| compound | symmetry | system | lab value | method | ionization energy [eV] |
|---|---|---|---|---|---|
| Bi₄Al₂Sr₃ | No. 15 | (110) surface plane, outermost layer Bi, subsurface Al, from the bulk band edges | - | hybrid DFT (HSE06) | 3.40 |
| Co₃AsO₈ | No. 12 | (111̄) surface plane, outermost layer 2 O, subsurface 2 Co, from the bulk band edges | - | r2SCAN+U | 7.00 |
| delta-GeS₂ | - | (101) surface plane, outermost layer S, subsurface Ge, S, S, GeS and S, from the bulk band edges | - | hybrid DFT (HSE06) | 6.18 |
| Cu3PSe4 | Pmn21 | (010) surface, ending in Cu2Se2 over PSe, from the bulk band edges | - | DFT (r2SCAN) | 4.79 |
| La2O2Te | I4/mmm | (101) surface, ending in half a plane of Te over O, from the bulk band edges | - | DFT (r2SCAN) | 5.14 |
| BeSe | No. 136 | (110) surface plane, outermost layer half a layer of Be₂Se₂, subsurface Be, from the bulk band edges | - | DFT (r2SCAN) | 6.16 |
| SrAs₂O₆ | No. 193 | (101̄0) surface plane, outermost layer half a layer of SrO₂, subsurface As, from the bulk band edges | - | hybrid DFT (HSE06) | 8.26 |
| SrBa₂O₃ | No. 164 | (101̄0) surface plane, outermost layer BaO, subsurface SrO, from the bulk band edges | - | hybrid DFT (HSE06) | 4.12 |
| AgNO₃ | No. 161 | (112̄0) surface plane, outermost layer O, subsurface O and O, from the bulk band edges | - | DFT (r2SCAN) | 6.91 |
| NaLi₃N₄H₈ | No. 82 | (112) surface plane, outermost layer NaLiH, subsurface H, from the bulk band edges | - | hybrid DFT (HSE06) | 4.91 |
| Cs₂Te₂ | No. 55 | (010) surface plane, outermost layer Cs, subsurface Te, from the bulk band edges | - | hybrid DFT (HSE06) | 3.23 |
| Hf₂CN₄ | No. 164 | (101̄0) surface plane, outermost layer half a layer of CN₂, subsurface HfN, from the bulk band edges | - | hybrid DFT (HSE06) | 5.71 |
| PbCl2-type EuCl₂ | - | (100) surface plane, outermost layer Cl, subsurface Cl and 2 Eu, from the bulk band edges | - | r2SCAN+rVV10 | 3.90 |
| Zn3In2O6 | P21/m | (001) surface, ending in 3 O over 3 Zn, from the bulk band edges | - | DFT (r2SCAN) | 6.40 |
| beta-LaSc₃B₄O₁₂ | - | (112̄3) surface plane, outermost layer 2 O, subsurface B, half a layer of Sc, half a layer of O, half a layer of O, Sc, half a layer of B, O, half a layer of O and O, from the bulk band edges | - | DFT (r2SCAN) | 6.65 |
| Ba2TiO4 | P21/c | (001) surface, ending in Ba over O, from the bulk band edges | - | DFT (r2SCAN) | 4.36 |
| keatite SiO₂ | - | (101) surface plane, outermost layer SiO, subsurface O, from the bulk band edges | SiO2 (amorphous): ionisation energy = 9.4 eV | hybrid DFT (HSE06) | 9.64 |
| AlGa₃Cu₄Se₈ | No. 1 | (101̄) surface plane, outermost layer Cu₂Ga₂Se₄, subsurface Cu₂GaAlSe₄, from the bulk band edges | - | hybrid DFT (HSE06) | 5.69 |
| CuCo(PO4)2 | P21/m | (10-1) surface, ending in 3 O over Co, from the bulk band edges | - | DFT (r2SCAN) | 8.16 |
| Bi₂O₆Se | No. 68 | (110) surface plane, outermost layer O, subsurface Bi, from the bulk band edges | - | hybrid DFT (HSE06) | 7.36 |
| TiGeVO₆ | No. 102 | (100) surface plane, outermost layer 3 O, subsurface TiGeV, from the bulk band edges | - | r2SCAN+U | 7.34 |
| YSeO₃F | No. 11 | (100) surface plane, outermost layer F, subsurface Se, from the bulk band edges | - | DFT (r2SCAN) | 7.85 |
| orthorhombic Bi2Se3 | Pnma | (201) surface, ending in Se over Bi, from the bulk band edges | - | hybrid DFT (HSE06) | 5.62 |
| PtNiF₆ | No. 148 | (0001) surface plane, outermost layer half a layer of Ni, subsurface 3 F, from the bulk band edges | - | hybrid DFT (HSE06) | 11.23 |